Simulation summary

[evGW@r²SCAN] ordered CaMg2S0.5Se2.5 (#2): calculated band gap = 4.37 eV
[HSE06] ordered TiTa0.5Nb0.5C2 (#47): calculated band gap = 0.00 eV
[HSEsol] ZrTa2NbSi2 (#8): calculated band gap = 0.00 eV
[LAK] MgInGa4S8 (#216): calculated band gap = 0.00 eV